Calculated properties

LaIr2B2 (lanthanum iridium boride) (No. 70), (110) surface
functional: DFT-r2SCAN
E_vac − E_F: 3.79 eV

Heusler HoPd2Pb, (111) surface
functional: DFT-r2SCAN
E_vac − E_F: 4.37 eV